HSE predicts that SrB2Cl8 (space group C2/c) has a theoretical band gap of 7.00 eV.
r²SCAN+rVV10 predicts that orthorhombic RbCdPuTe3 (space group Cmcm, No. 63) has a net moment of 0.83 μB per atom.
r²SCAN predicts that rhombohedral Ni2CuSn4 (space group R-3m, No. 166) has a shear modulus of 48.4 GPa, a Young's modulus of 125 GPa, a Poisson ratio of 0.29, a density of 8.35 g/cm³, a hydrostatic bulk modulus of 101 GPa and a universal anisotropy index of 0.13.
r²SCAN+rVV10 gives monoclinic SrBiAuTe3 (space group P21/m, No. 11) a nearest neighbours (Au–Au) of 2.86 Å, a nearest neighbours (Au–Te) of 2.89 Å, a nearest neighbours (Bi–Te) of 3.09 Å and a nearest neighbours (Sr–Te) of 3.36 Å.
r²SCAN+rVV10 shifted to the HSE06 gap predicts that orthorhombic YAuSe2 (space group Pmn21, No. 31) has a refractive index at 589 nm (along a) of 3.15, a refractive index at 589 nm (along b) of 3.66 and a refractive index at 589 nm (along c) of 3.17.
r²SCAN+rVV10 gives Au3Sn2Bi2 (space group C2/m) a states at the Fermi level of 0.35 per eV per atom.
r²SCAN+rVV10 predicts that orthorhombic Fr2ZrTe3 (space group Cmcm, No. 63) has an electrons per atom (filled shells, Zr 4d) of 2.8, an electrons per atom (filled shells, Te 5s) of 1.8, a band centre from the valence band top (filled shells, Te 5s) of -10.28 eV, an electrons per atom (filled shells, Te 5p) of 4.8 and a band centre from the valence band top (filled shells, Te 5p) of -1.70 eV.
r²SCAN gives orthorhombic Sc2Cu (space group Pnma, No. 62) an interband ε2 (0.5 eV) of 50, an interband ε2 (0.75 eV) of 35, an interband ε2 (1 eV) of 34, an interband ε2 (1.25 eV) of 25, an interband ε2 (1.5 eV) of 25 and an interband ε2 (2 eV) of 15.
r²SCAN gives orthorhombic V2Ni5Ru (space group Pbam, No. 55) a permittivity at 633 nm (ε1) of -8.6 and a permittivity at 633 nm (ε2) of 50.
r²SCAN predicts that monoclinic K3Dy2ErO6 (space group C2/m, No. 12) has a volume of 15.8 Å³ per atom.
r²SCAN gives tetragonal BaAg2Zn4 (space group I4/mmm, No. 139) an energy of formation of -0.12 eV per atom.
r²SCAN+rVV10 gives RbLaTe4 (space group P4/nbm) a field gradient Vzz (Rb) of -1.49 ×10²¹ V/m², a field gradient's asymmetry (Rb) of 0.00, a quadrupole coupling size (Rb) of 4.82 MHz, a highest NQR line (Rb) of 2.41 MHz, a field gradient Vzz (La) of 1.95 ×10²¹ V/m² and a field gradient's asymmetry (La) of 0.00.
r²SCAN+rVV10 predicts that orthorhombic Ba4PI3 (space group Cmmm, No. 65) has an energy of formation of -1.66 eV per atom.
r²SCAN predicts that rhombohedral Ba2HgO3 (space group R-3m, No. 166) has a volume of 22.7 Å³ per atom.
r²SCAN predicts that monoclinic MnRh3Pt (space group P21/m, No. 11) has a states at Fermi level with spin-orbit coupling of 1.10 per eV per atom and a cohesive energy with spin-orbit coupling of 5.05 eV/atom.
r²SCAN+rVV10 gives C10H10Br4Cl2N2O2U (space group P-1) a mean Bader basin volume (Cl) of 28.6 Å³.
r²SCAN+rVV10 gives tetragonal BaMgAs2 (space group I4/mmm, No. 139) a volume of 26.6 Å³ per atom.
r²SCAN+rVV10 predicts that C8H24Cl4N2Pb (space group Cmc21) has a mean Bader charge (N) of -1.14 e, a mean Bader charge (H) of 0.13 e, a mean Bader charge (Pb) of 1.32 e, a mean Bader charge (C) of 0.08 e and a mean Bader charge (Cl) of -0.73 e.
r²SCAN gives tetragonal Sc2VPt9 (space group P4/mmm, No. 123) a states at the Fermi level per eV per atom of its element (Sc 3d) of 0.12, a states at the Fermi level per eV per atom of its element (V 3d) of 1.06 and a states at the Fermi level per eV per atom of its element (Pt 5d) of 0.65.
r²SCAN gives tetragonal Sc4Mg3Cu (space group P4/mmm, No. 123) a mean Bader charge (Sc) of 0.99 e, a mean Bader charge (Mg) of -0.57 e and a mean Bader charge (Cu) of -2.23 e.
r²SCAN shifted to the HSE06 gap gives K3Lu(BO3)2 (space group Pnnm) an onset of direct absorption at 1 per μm of 5.88 eV, a theoretical onset above band gap of 0.97 eV, an onset of direct absorption at 10 per μm of 7.48 eV, a direct absorption at 589 nm of 0.00 per μm and an efficiency of an ideal solar cell 0.5 μm thick by direct absorption of 0.0 %.
r²SCAN predicts that orthorhombic Sc2PtZn2 (space group Cmmm, No. 65) has a mean Bader charge (Sc) of 1.57 e, a mean Bader charge (Pt) of -1.85 e and a mean Bader charge (Zn) of -0.64 e.
r²SCAN gives tetragonal Sc2HfGa2 (space group P4/mbm, No. 127) a nearest neighbours (Ga–Ga) of 2.61 Å, a nearest neighbours (Sc–Ga) of 2.76 Å and a nearest neighbours (Hf–Ga) of 2.96 Å.
r²SCAN predicts that LaNi2Ga2 (space group Fddd) has a resistivity times mean free path along worst axis of 19.9 ×10⁻¹⁶ Ω m².